Within HSE06 on r2SCAN+rVV10 geometries, a one-layer AlInSe2Te sheet isostructural with α-In2Se3, atomic layers Se-Al-Te-In-Se counted from the bottom (geometry optimized from a polar guess, CN 4 metal at the bottom and CN 6 metal at the top) (remark: not checked against measurements; another form is lower than the polar one) is found to have a 2D polarization P_z (+z upward, normal to the layers) of -12.53 pC/m and an electrostatic potential step ΔV (upper minus lower vacuum) of -1.416 V.